{"compound": "BAl3N4", "space_group": "#8", "method": "PBE", "density [g/cm³]": 3.251, "mean distance to the nearest neighbour [Å]": 1.747, "lattice constant a [Å]": 10.97, "lattice constant b [Å]": 2.999, "lattice constant c [Å]": 10.38, "β of the conventional cell [°]": 117.9}
{"compound": "AlInO3", "space_group": "#161", "method": "LAK", "computed band gap [eV]": 3.5}
{"compound": "ZnGeN2 (11-20) surface", "space_group": "#156", "system": "6.4-Å-thick slab", "method": "PBE", "remark": "doubtful: it includes the strain energy of another functional's geometry", "surface energy [J/m²]": 1.1}
{"compound": "ordered W0.5Mo0.5Se2", "space_group": "#59", "system": "two-dimensional (2D) nanosheet, 2 layers thick", "method": "PBE+D3(BJ)", "electron affinity [eV]": 3.8}
{"compound": "Pb3Sn (0001) surface", "space_group": "#194", "system": "5.6-Å-thick slab", "method": "r2SCAN", "remark": "doubtful: it includes the strain energy of another functional's geometry", "surface energy [J/m²]": 0.2}
{"compound": "InSc2BN4", "space_group": "Cm", "system": "(010) surface, 6.9 Å film", "method": "HSEsol", "remark": "doubtful: the cells may differ in a second way, such as a distortion that only some of them made, so their differences needn't come from the stated change", "computed band gap [eV]": 2.5}
{"compound": "marcasite-type FeSe2", "space_group": "#58", "system": "S at the Se position, 1 in every 16 substituted", "method": "PBEsol", "computed widest gap near the Fermi level [eV]": 0.360, "computed gap between filled and empty levels [eV]": 0.360, "experimental value": "undoped FeSe2 (orthorhombic, Pnnm): band gap 1.0 eV"}
{"compound": "HfZr2N3", "space_group": "#139", "system": "P at the N position (next to 1 Hf and 5 Zr), 1 in every 15 substituted", "method": "PBE", "density of states within about 0.4 eV of the Fermi level [states/eV per atom]": 0.333}